Relaxed structures from a DFT study of interstitial Ti at the Frank partial of vacancy type in Si (Fd-3m)

They can include metastable forms and reference structures, such as a clean host or a free molecule. Learned potentials proposed many of the starting structures, and made any amorphous part.

The defect in the dipole's cell (Si616Ti, charge -2, net moment 2 μB), relaxed in r2SCAN:
617
Lattice="21.269 -20.057 -2.2998 19.0102 20.057 1.6686 0 0 15.3992" pbc="T T T"
Si 34.029 -6.034 -0.573
Si 34.026 -3.629 -0.604
Si 29.52 -3.244 -0.569
Si 36.27 -2.778 -0.597
Si 31.882 -7.107 -0.527
Si 23.033 -11.053 -0.357
Si 29.734 -10.632 -0.437
Si 25.26 -10.2 -0.389
Si 25.282 -7.851 -0.393
Si 20.739 -7.304 -0.357
Si 27.465 -6.877 -0.431
Si 20.724 -4.996 -0.359
Si 27.487 -4.524 -0.412
Si 22.926 -4.233 -0.371
Si 18.594 -1.132 -0.396
Si 18.452 -17.272 -0.304
Si 20.723 -16.527 -0.321
Si 20.752 -14.178 -0.321
Si 23.006 -13.401 -0.348
Si 16.193 -13.314 -0.282
Si 16.204 -10.952 -0.28
Si 18.487 -10.34 -0.319
Si 18.499 -8.021 -0.333
Si 14.019 -6.869 -0.285
Si 14.034 -4.537 -0.327
Si 16.34 -4.164 -0.35
Si 22.766 -1.949 -0.329
Si 24.885 -1.146 -0.278
Si 11.762 -9.7 -0.177
Si 11.729 -7.316 -0.151
Si 24.924 1.124 -0.212
Si 7.352 -6.047 -0.069
Si 27.221 1.323 -0.087
Si 7.385 -3.635 -0.03
Si 9.655 -2.885 -0.038
Si 2.833 -0.39 0.071
Si 0.595 0.39 0.062
Si 7.307 0.428 0.143
Si 9.544 -0.355 0.251
Si 30.741 0.292 0.902
Si 32.975 -0.429 1.222
Si 30.727 -3.936 1.33
Si 32.899 -2.87 1.328
Si 13.178 -1.359 1.27
Si 39.706 -0.38 1.341
Si 37.461 0.4 1.333
Si 30.736 -6.359 1.385
Si 15.456 -1.133 1.417
Si 30.633 2.877 1.361
Si 32.893 3.662 1.394
Si 32.927 6.084 1.431
Si 26.383 -13.28 1.546
Si 26.412 -10.907 1.53
Si 28.595 -9.915 1.493
Si 28.627 -7.532 1.48
Si 24.125 -7.164 1.536
Si 24.112 -4.836 1.546
Si 26.303 -3.91 1.517
Si 19.597 -1.923 1.536
Si 15.438 1.132 1.507
Si 28.561 7.373 1.515
Si 28.522 9.757 1.54
Si 21.868 -17.292 1.601
Si 24.127 -16.502 1.586
Si 17.322 -14.121 1.636
Si 24.154 -14.141 1.573
Si 19.601 -13.426 1.605
Si 19.628 -11.087 1.601
Si 21.883 -10.328 1.57
Si 21.897 -7.996 1.564
Si 15.104 -7.746 1.633
Si 17.394 -7.242 1.593
Si 17.41 -4.944 1.577
Si 19.627 -4.23 1.565
Si 12.962 -3.645 1.596
Si 21.739 -1.159 1.578
Si 21.722 1.143 1.621
Si 17.547 1.955 1.565
Si 23.966 4.169 1.625
Si 26.274 4.54 1.604
Si 19.564 5.005 1.647
Si 26.279 6.884 1.595
Si 21.79 8.032 1.641
Si 21.799 10.353 1.649
Si 24.08 10.976 1.616
Si 24.09 13.338 1.633
Si 12.835 -10.641 1.727
Si 15.109 -10.091 1.651
Si 26.076 -1.615 1.654
Si 23.875 1.892 1.682
Si 17.36 4.234 1.665
Si 12.773 4.418 1.736
Si 19.548 7.313 1.667
Si 14.988 7.816 1.714
Si 15.02 10.177 1.721
Si 17.248 11.047 1.692
Si 17.275 13.4 1.697
Si 19.531 14.184 1.675
Si 19.557 16.534 1.688
Si 21.832 17.284 1.677
Si 8.411 -6.99 1.837
Si 10.656 -6.362 1.797
Si 10.659 -3.947 1.843
Si 12.806 6.793 1.753
Si 10.584 10.562 1.791
Si 3.969 -3.56 1.927
Si 6.239 -2.807 1.913
Si 27.709 0.078 1.924
Si 10.697 3.134 1.933
Si 6.236 3.64 1.946
Si 6.254 6.03 1.919
Si 8.431 7.027 1.886
Si 6.196 -0.398 2.048
Si 3.961 0.396 2.008
Si 4.002 2.787 1.962
Si 10.565 0.674 2.232
Si 29.745 -0.704 2.857
Si 12.614 -0.11 3.139
Si 29.593 -3.178 3.242
Si 36.292 -0.386 3.238
Si 34.045 0.407 3.208
Si 31.881 -7.101 3.295
Si 34.032 -6.043 3.28
Si 34.032 -3.645 3.264
Si 36.267 -2.782 3.255
Si 34.026 2.824 3.308
Si 36.299 3.572 3.291
Si 29.634 3.948 3.347
Si 29.736 -10.636 3.407
Si 27.492 -6.827 3.412
Si 27.507 -4.448 3.42
Si 16.448 -1.897 3.362
Si 14.238 1.589 3.436
Si 29.628 6.382 3.404
Si 31.868 7.026 3.369
Si 18.437 -17.27 3.543
Si 20.715 -16.526 3.525
Si 20.751 -14.176 3.524
Si 23.008 -13.394 3.499
Si 23.039 -11.043 3.489
Si 18.483 -10.343 3.529
Si 25.27 -10.181 3.458
Si 18.493 -8.025 3.515
Si 25.298 -7.822 3.452
Si 20.732 -7.309 3.49
Si 20.714 -5.002 3.487
Si 14.031 -4.539 3.521
Si 16.337 -4.166 3.501
Si 22.912 -4.237 3.471
Si 22.722 -1.957 3.507
Si 18.588 -1.133 3.452
Si 24.827 -1.144 3.544
Si 18.541 1.168 3.494
Si 20.684 1.933 3.532
Si 27.327 3.654 3.541
Si 25.184 7.766 3.523
Si 25.175 10.112 3.529
Si 27.445 10.682 3.476
Si 16.186 -13.318 3.568
Si 16.2 -10.956 3.569
Si 14.017 -6.872 3.562
Si 24.818 1.124 3.639
Si 13.975 3.872 3.636
Si 20.659 4.24 3.566
Si 16.164 4.827 3.605
Si 22.882 4.952 3.552
Si 16.156 7.156 3.631
Si 22.895 7.252 3.559
Si 18.385 7.996 3.601
Si 18.398 10.331 3.612
Si 20.654 11.093 3.583
Si 13.905 13.276 3.648
Si 20.676 13.433 3.595
Si 16.131 14.145 3.627
Si 22.953 14.134 3.569
Si 16.145 16.509 3.627
Si 18.406 17.3 3.618
Si 11.761 -9.704 3.667
Si 11.728 -7.319 3.695
Si 11.674 7.472 3.697
Si 11.724 9.849 3.699
Si 13.881 10.897 3.654
Si 7.353 -6.05 3.776
Si 7.387 -3.637 3.817
Si 9.657 -2.887 3.81
Si 27.091 1.355 3.761
Si 9.573 6.294 3.807
Si 2.811 -0.391 3.919
Si 0.561 0.388 3.909
Si 7.373 2.856 3.873
Si 9.551 3.874 3.855
Si 7.315 0.427 3.993
Si 9.55 -0.356 4.101
Si 30.694 0.328 4.936
Si 13.183 -1.359 5.121
Si 32.932 -0.426 5.126
Si 30.745 -6.379 5.214
Si 30.748 -3.967 5.16
Si 32.897 -2.87 5.197
Si 39.672 -0.378 5.194
Si 37.411 0.4 5.191
Si 32.879 3.662 5.246
Si 28.595 -9.916 5.333
Si 28.629 -7.533 5.321
Si 15.461 -1.134 5.271
Si 30.611 2.892 5.26
Si 32.919 6.083 5.279
Si 28.561 7.36 5.349
Si 21.87 -17.29 5.444
Si 24.128 -16.5 5.431
Si 24.154 -14.138 5.419
Si 26.383 -13.279 5.392
Si 19.634 -11.08 5.447
Si 26.413 -10.905 5.376
Si 21.888 -10.324 5.417
Si 21.899 -7.992 5.409
Si 17.398 -7.237 5.443
Si 24.126 -7.16 5.381
Si 17.414 -4.94 5.426
Si 24.108 -4.833 5.384
Si 19.631 -4.228 5.416
Si 26.292 -3.895 5.355
Si 12.964 -3.645 5.445
Si 19.59 -1.922 5.388
Si 21.73 -1.157 5.43
Si 15.445 1.131 5.367
Si 17.555 1.953 5.432
Si 26.27 6.907 5.445
Si 28.524 9.748 5.378
Si 17.331 -14.106 5.485
Si 19.609 -13.418 5.452
Si 15.115 -10.08 5.5
Si 15.108 -7.738 5.481
Si 25.981 -1.612 5.486
Si 21.664 1.145 5.472
Si 23.797 1.909 5.525
Si 17.362 4.232 5.518
Si 23.954 4.18 5.479
Si 26.259 4.575 5.457
Si 19.566 5.002 5.502
Si 19.551 7.31 5.519
Si 21.793 8.029 5.494
Si 21.8 10.35 5.501
Si 24.082 10.97 5.467
Si 17.247 11.05 5.545
Si 24.092 13.334 5.483
Si 19.527 14.186 5.527
Si 19.55 16.536 5.542
Si 21.826 17.284 5.529
Si 12.84 -10.628 5.575
Si 10.658 -6.361 5.645
Si 12.775 4.417 5.59
Si 12.809 6.791 5.61
Si 14.988 7.82 5.567
Si 15.018 10.183 5.577
Si 10.581 10.563 5.622
Si 17.27 13.404 5.552
Si 8.412 -6.988 5.681
Si 10.66 -3.946 5.692
Si 27.585 0.086 5.723
Si 8.431 7.024 5.732
Si 3.97 -3.561 5.774
Si 6.241 -2.81 5.76
Si 3.961 0.395 5.846
Si 4.002 2.785 5.808
Si 10.7 3.132 5.785
Si 6.236 3.639 5.794
Si 6.255 6.029 5.766
Si 6.196 -0.4 5.891
Si 10.566 0.672 6.082
Si 29.522 -0.919 6.611
Si 12.613 -0.113 6.991
Si 34.013 -6.015 7.15
Si 29.541 -3.314 7.056
Si 36.242 -2.769 7.123
Si 36.25 -0.372 7.119
Si 33.988 0.45 7.116
Si 36.307 3.585 7.143
Si 31.859 -7.066 7.169
Si 33.993 -3.605 7.165
Si 16.456 -1.893 7.218
Si 34.026 2.868 7.168
Si 29.635 3.994 7.228
Si 31.877 7.045 7.219
Si 23.011 -13.395 7.347
Si 23.038 -11.046 7.338
Si 29.732 -10.625 7.256
Si 25.266 -10.192 7.306
Si 25.287 -7.839 7.299
Si 20.747 -7.295 7.34
Si 27.476 -6.868 7.258
Si 20.729 -4.992 7.337
Si 27.468 -4.512 7.252
Si 22.929 -4.231 7.325
Si 18.598 -1.131 7.313
Si 14.236 1.586 7.289
Si 29.63 6.414 7.255
Si 27.445 10.687 7.315
Si 18.455 -17.262 7.39
Si 20.726 -16.521 7.372
Si 20.756 -14.172 7.372
Si 16.239 -13.254 7.42
Si 16.232 -10.907 7.419
Si 18.509 -10.314 7.379
Si 18.511 -8.003 7.364
Si 14.022 -6.865 7.411
Si 14.036 -4.533 7.371
Si 16.343 -4.161 7.352
Si 22.706 -1.956 7.365
Si 24.802 -1.138 7.411
Si 18.557 1.169 7.366
Si 20.705 1.932 7.419
Si 27.323 3.712 7.39
Si 20.663 4.238 7.424
Si 22.885 4.95 7.415
Si 22.897 7.25 7.417
Si 25.186 7.765 7.386
Si 25.176 10.112 7.384
Si 20.655 11.093 7.433
Si 20.677 13.433 7.444
Si 22.954 14.133 7.418
Si 11.766 -9.692 7.517
Si 11.733 -7.31 7.545
Si 24.756 1.135 7.462
Si 27.008 1.435 7.529
Si 13.977 3.868 7.488
Si 16.164 4.826 7.456
Si 16.157 7.155 7.481
Si 11.669 7.486 7.546
Si 18.386 7.996 7.452
Si 11.712 9.871 7.548
Si 18.399 10.33 7.462
Si 13.874 10.907 7.511
Si 13.892 13.289 7.516
Si 16.121 14.151 7.483
Si 16.129 16.516 7.491
Si 18.393 17.302 7.473
Si 7.355 -6.052 7.625
Si 7.388 -3.639 7.667
Si 9.657 -2.888 7.66
Si 0.576 0.39 7.739
Si 7.372 2.857 7.721
Si 9.55 3.876 7.703
Si 9.572 6.298 7.656
Si 2.82 -0.391 7.757
Si 7.311 0.426 7.84
Si 9.547 -0.357 7.949
Si 29.728 -0.631 8.911
Si 13.183 -1.36 8.972
Si 39.71 -0.377 9.022
Si 37.469 0.409 9.017
Si 30.713 -6.323 9.089
Si 30.639 -3.881 9.107
Si 32.815 -2.788 9.089
Si 15.46 -1.135 9.124
Si 32.973 -0.307 9.135
Si 32.982 3.803 9.119
Si 32.987 6.182 9.137
Si 26.383 -13.278 9.242
Si 26.411 -10.906 9.227
Si 28.593 -9.912 9.186
Si 28.623 -7.529 9.181
Si 24.135 -7.158 9.234
Si 24.133 -4.828 9.238
Si 26.332 -3.911 9.221
Si 15.44 1.13 9.221
Si 30.706 3.222 9.215
Si 28.558 7.404 9.193
Si 28.522 9.777 9.223
Si 21.873 -17.289 9.295
Si 24.129 -16.499 9.282
Si 17.356 -14.084 9.337
Si 24.155 -14.138 9.27
Si 19.627 -13.405 9.305
Si 19.646 -11.067 9.299
Si 21.897 -10.316 9.269
Si 21.908 -7.985 9.26
Si 15.12 -7.718 9.333
Si 17.411 -7.224 9.294
Si 17.425 -4.929 9.278
Si 19.643 -4.22 9.267
Si 12.964 -3.645 9.296
Si 19.605 -1.914 9.251
Si 26.028 -1.621 9.314
Si 21.748 -1.153 9.301
Si 17.548 1.953 9.289
Si 23.97 4.174 9.341
Si 26.275 4.567 9.335
Si 26.28 6.905 9.31
Si 21.793 8.031 9.347
Si 24.083 10.974 9.319
Si 24.093 13.336 9.333
Si 12.859 -10.592 9.43
Si 15.134 -10.054 9.352
Si 27.584 0.144 9.393
Si 21.729 1.149 9.354
Si 23.884 1.898 9.429
Si 17.361 4.232 9.37
Si 12.772 4.42 9.437
Si 19.566 5.003 9.355
Si 19.551 7.311 9.37
Si 14.987 7.819 9.415
Si 15.018 10.181 9.426
Si 21.801 10.352 9.351
Si 17.246 11.05 9.392
Si 17.27 13.403 9.4
Si 19.527 14.186 9.375
Si 19.552 16.536 9.389
Si 21.828 17.284 9.375
Si 8.412 -6.986 9.535
Si 10.658 -6.36 9.497
Si 10.661 -3.945 9.543
Si 12.805 6.795 9.456
Si 10.572 10.589 9.477
Si 3.971 -3.559 9.623
Si 6.241 -2.81 9.609
Si 10.697 3.133 9.633
Si 6.235 3.642 9.642
Si 6.254 6.033 9.615
Si 8.43 7.032 9.58
Si 6.195 -0.399 9.739
Si 3.959 0.397 9.693
Si 4.001 2.788 9.655
Si 10.561 0.672 9.93
Si 31.074 0.98 9.899
Si 12.607 -0.113 10.839
Si 31.856 -7.071 11.011
Si 34.013 -6.015 10.988
Si 33.993 -3.603 10.987
Si 36.258 -2.775 10.964
Si 36.423 -0.386 10.97
Si 34.243 0.454 10.976
Si 34.089 2.88 11.021
Si 36.347 3.608 10.995
Si 29.731 -10.625 11.107
Si 27.463 -6.882 11.118
Si 27.489 -4.535 11.143
Si 29.485 -3.233 11.077
Si 16.455 -1.894 11.071
Si 14.227 1.588 11.139
Si 29.655 4.209 11.112
Si 29.629 6.558 11.131
Si 31.902 7.094 11.078
Si 18.469 -17.263 11.245
Si 20.735 -16.52 11.228
Si 20.76 -14.172 11.227
Si 23.012 -13.397 11.201
Si 23.036 -11.05 11.191
Si 18.513 -10.31 11.23
Si 25.263 -10.199 11.16
Si 18.517 -7.997 11.216
Si 25.281 -7.851 11.155
Si 20.755 -7.288 11.191
Si 20.741 -4.982 11.187
Si 14.038 -4.532 11.224
Si 16.345 -4.161 11.203
Si 22.945 -4.223 11.173
Si 22.771 -1.939 11.222
Si 18.596 -1.131 11.167
Si 18.56 1.169 11.216
Si 27.388 3.671 11.243
Si 25.187 7.77 11.239
Si 25.177 10.116 11.237
Si 27.445 10.689 11.174
Si 16.244 -13.252 11.269
Si 16.236 -10.904 11.27
Si 14.024 -6.862 11.265
Si 24.893 -1.152 11.269
Ti 29.277 -0.622 11.339
Si 24.98 1.114 11.327
Si 20.709 1.932 11.267
Si 13.973 3.872 11.336
Si 20.665 4.239 11.274
Si 16.162 4.827 11.305
Si 22.887 4.951 11.264
Si 16.155 7.155 11.329
Si 22.898 7.252 11.267
Si 18.385 7.998 11.3
Si 18.399 10.331 11.31
Si 20.655 11.095 11.282
Si 20.677 13.435 11.292
Si 16.122 14.15 11.328
Si 22.955 14.135 11.267
Si 16.135 16.514 11.335
Si 18.4 17.303 11.318
Si 11.767 -9.686 11.374
Si 11.734 -7.306 11.4
Si 27.296 1.331 11.427
Si 11.667 7.489 11.392
Si 11.709 9.873 11.394
Si 13.874 10.905 11.357
Si 13.892 13.286 11.362
Si 7.354 -6.051 11.478
Si 7.387 -3.637 11.517
Si 9.656 -2.887 11.51
Si 9.57 6.302 11.504
Si 2.823 -0.388 11.607
Si 0.58 0.392 11.591
Si 7.37 2.859 11.57
Si 9.548 3.879 11.552
Si 7.308 0.428 11.689
Si 9.543 -0.356 11.798
Si 31 0.857 12.35
Si 13.176 -1.36 12.821
Si 33.005 -0.341 12.822
Si 30.693 -4 12.935
Si 32.827 -2.818 12.906
Si 39.747 -0.379 12.898
Si 37.525 0.409 12.897
Si 30.738 3.182 12.949
Si 28.59 -9.925 13.043
Si 28.62 -7.549 13.035
Si 30.733 -6.398 12.967
Si 15.453 -1.134 12.971
Si 33 3.798 12.957
Si 32.991 6.18 12.987
Si 24.131 -16.501 13.136
Si 24.155 -14.141 13.124
Si 26.383 -13.283 13.096
Si 26.409 -10.913 13.081
Si 21.889 -10.326 13.121
Si 21.9 -7.995 13.114
Si 17.406 -7.231 13.144
Si 24.125 -7.171 13.088
Si 17.424 -4.934 13.127
Si 24.112 -4.844 13.099
Si 19.644 -4.222 13.115
Si 26.304 -3.944 13.078
Si 12.962 -3.645 13.146
Si 19.619 -1.916 13.095
Si 21.766 -1.155 13.142
Si 15.435 1.131 13.067
Si 17.544 1.954 13.132
Si 28.556 7.426 13.083
Si 28.52 9.793 13.098
Si 21.876 -17.291 13.151
Si 17.341 -14.104 13.186
Si 19.615 -13.417 13.157
Si 19.636 -11.079 13.152
Si 15.123 -10.071 13.203
Si 15.115 -7.73 13.184
Si 26.077 -1.65 13.196
Si 21.772 1.147 13.175
Si 23.941 1.887 13.233
Si 17.36 4.233 13.217
Si 23.979 4.168 13.179
Si 26.284 4.551 13.161
Si 19.564 5.005 13.201
Si 26.284 6.896 13.153
Si 19.549 7.313 13.218
Si 21.791 8.033 13.194
Si 21.801 10.353 13.2
Si 24.082 10.975 13.169
Si 17.246 11.05 13.24
Si 24.092 13.338 13.184
Si 17.272 13.403 13.246
Si 19.529 14.187 13.223
Si 19.557 16.537 13.236
Si 21.831 17.286 13.224
Si 12.847 -10.615 13.282
Si 10.656 -6.359 13.349
Si 12.77 4.422 13.285
Si 12.803 6.798 13.304
Si 14.986 7.818 13.262
Si 15.018 10.179 13.271
Si 10.573 10.587 13.325
Si 8.409 -6.982 13.392
Si 10.659 -3.945 13.394
Si 27.745 -0.002 13.447
Si 8.43 7.032 13.431
Si 3.971 -3.557 13.473
Si 6.241 -2.808 13.46
Si 3.958 0.397 13.547
Si 4.001 2.788 13.507
Si 10.695 3.136 13.483
Si 6.236 3.642 13.493
Si 6.253 6.032 13.466
Si 6.194 -0.398 13.591
Si 10.557 0.674 13.78
Si 29.847 -0.898 14.164
Si 12.603 -0.113 14.688
Si 36.352 -0.384 14.787
Si 34.133 0.436 14.761
Si 36.33 3.588 14.844
Si 16.452 -1.895 14.912
Si 34.065 2.856 14.863
Si 29.659 4.047 14.925
Si 31.888 7.061 14.927
Si 18.571 1.169 15.047
Si 14.223 1.589 14.984
Si 29.638 6.449 14.97
Si 27.442 10.695 15.037
Si 20.724 1.931 15.086
Si 27.365 3.645 15.075
Si 20.666 4.238 15.117
Si 22.888 4.947 15.103
Si 22.898 7.248 15.111
Si 25.187 7.763 15.081
Si 18.384 7.999 15.149
Si 25.176 10.111 15.084
Si 20.654 11.096 15.131
Si 20.677 13.436 15.142
Si 22.954 14.137 15.117
Si 13.972 3.872 15.183
Si 16.161 4.828 15.153
Si 16.155 7.156 15.177
Si 11.668 7.487 15.243
Si 11.71 9.872 15.244
Si 18.399 10.332 15.158
Si 13.877 10.9 15.202
Si 13.899 13.279 15.197
Si 16.128 14.144 15.177
Si 16.146 16.507 15.177
Si 18.409 17.301 15.167
Si 7.37 2.859 15.422
Si 9.549 3.879 15.403
Si 9.57 6.302 15.355
